{"formula": "reduced-density amorphous InGaZnO4 (ρ = 5.24 g cm⁻³)", "case": "Zn atom (bonded to 5 O; 3.36 Å from the defect) at interstitial H (charge -1; as a hydroxyl; nearest metals Zn at 2.5 Å, In at 2.7 Å, In at 2.7 Å, Zn at 3.1 Å and In at 3.3 Å)", "xc": "r2SCAN", "remark": "not checked against measurements; a learned potential made the glass; it may ionize in a larger cell; metals trap two of the electrons, and in HSE06 such forms are almost never as stable as charge +1; includes a lasting rearrangement of the glass; without the cell's charged background, about 0.2 eV higher per unit of positive charge; with the core hole its sign may differ", "initial-state zinc 1s core-electron binding energy minus its mean value in the film without defects [eV]": -0.02, "initial-state chemical shift of the Zn 1s XPS binding energy from the same atom's defect-free value [eV]": 0.21}